Calculated properties

According to DFT (PBEsol), a (11-20) slab of intermetallic Pt3Ni4 (R-3m, rhombohedral) (slab thickness = 6.6 Å) has a work function of 4.97 eV. At the DFT (LDA) level, AgAlSiSe4 (I-4) shows a hole mass (harmonic mean over directions) of 0.854 m_e.